DFT results

Within r²SCAN, a (010)-oriented orthorhombic AlCo₃Mn₂ surface (Cmmm) (5.9 Å film) (remark: doubtful) is found to have a WF of 4.66 eV.
The (0001) surface of La3Y2 (R-3m) (14.6 Å film) was studied in r2SCAN+SOC, where its WF equals 3.13 eV.
A (112̄0)-oriented slab of CoFe₂Mn (about 7 Å thick, with Ni for the outermost Mn) was studied in GGA-PBEsol (remark: doubtful), where its WF equals 4.38 eV.
a (010)-oriented monoclinic NdO₂ surface (C2/m) (6.0 Å film) was studied in r²SCAN, where its WF equals 4.03 eV.